Computed values

crystal	space group	case	theory	result
Mo2AsP	No. 26	-	DFT (r2SCAN)	average DOS within approximately ±0.2 eV of the Fermi level 0.518 states/eV per atom
LuAlSi	Cmcm	-	HLE17	average DOS within approximately ±0.2 eV of the Fermi level 0.245 states/eV per atom
V4N2PAs	No. 187	-	DFT (LDA)	average DOS within approximately ±0.2 eV of the Fermi level 0.658 states/eV per atom
V2MoS6	No. 148	at the lattice parameters of MoSn2S6	r2SCAN-L	average DOS within approximately ±0.2 eV of the Fermi level 0.670 states/eV per atom; spin polarization near the Fermi level 99.21 %; largest atomic spin magnetic moment 1.951 Bohr magnetons
ZnCuPdCa	No. 160	-	DFT (r2SCAN)	average DOS within approximately ±0.2 eV of the Fermi level 0.392 states/eV per atom; Fermi velocity averaged over the Fermi surface 8.005 10⁵ m/s; intraband plasma frequency ω_p (isotropic average) 6.348 eV; intraband plasma energy for polarisation parallel to the basal plane 7.053 eV; bare c-axis plasma frequency ω_p,c 4.627 eV; (ρλ)_avg over directions 11.18 10⁻¹⁶ Ω m²
Al5P3NSb	No. 160	-	TASK	average DOS within approximately ±0.2 eV of the Fermi level 0.093 states/eV per atom
NbF4	No. 139	-	vdW-DF-cx	average DOS within approximately ±0.2 eV of the Fermi level 0.696 states/eV per atom
IrCuMg4	P4/mmm	-	vdW-DF-cx	average DOS within approximately ±0.2 eV of the Fermi level 0.339 states/eV per atom
Au2NbTa	No. 123	at the lattice parameters of TaNbPd2	DFT-PBEsol	average DOS within approximately ±0.2 eV of the Fermi level 0.737 states/eV per atom; intraband plasma frequency ω_p (isotropic average) 7.174 eV; intraband plasma energy for polarisation parallel to the basal plane 7.820 eV; bare c-axis plasma frequency ω_p,c 5.667 eV; (ρλ)_avg over directions 6.628 10⁻¹⁶ Ω m²; resistivity–mean free path product in the basal plane 5.429 10⁻¹⁶ Ω m²
NiFrH	No. 63	-	optB88-vdW	average DOS within approximately ±0.2 eV of the Fermi level 0.478 states/eV per atom
MoWN	No. 74	-	DFT-PBEsol	average DOS within approximately ±0.2 eV of the Fermi level 0.500 states/eV per atom; intraband plasma frequency ω_p (isotropic average) 4.931 eV; (ρλ)_avg over directions 10.07 10⁻¹⁶ Ω m²
La4P3Sb	No. 65	-	rVV10+U	average DOS within approximately ±0.2 eV of the Fermi level 0.115 states/eV per atom
NiVZrSi3	No. 38	-	r2SCAN+rVV10	average DOS within approximately ±0.2 eV of the Fermi level 0.672 states/eV per atom
InAsSnS	No. 160	at the lattice parameters of InSbSnS	OFR2	average DOS within approximately ±0.2 eV of the Fermi level 0.194 states/eV per atom; Fermi velocity averaged over the Fermi surface 4.760 10⁵ m/s
LuNiZn4	P-6m2	-	DFT (r2SCAN)	average DOS within approximately ±0.2 eV of the Fermi level 0.462 states/eV per atom; intraband plasma frequency ω_p (isotropic average) 4.855 eV; intraband plasma energy for polarisation parallel to the basal plane 4.497 eV; bare c-axis plasma frequency ω_p,c 5.502 eV; (ρλ)_avg over directions 12.43 10⁻¹⁶ Ω m²; resistivity–mean free path product in the basal plane 13.76 10⁻¹⁶ Ω m²
CoRhFeSi	No. 216	ε = +2% along [001], all other strain components zero	DFT-PBEsol	average DOS within approximately ±0.2 eV of the Fermi level 1.335 states/eV per atom; Fermi velocity averaged over the Fermi surface 2.051 10⁵ m/s; spin polarization near the Fermi level -69.35 %; largest atomic spin magnetic moment 2.876 Bohr magnetons; E(ε) − E(0) 2.078 meV per atom; σ (uniaxial, tension positive) 3.334 GPa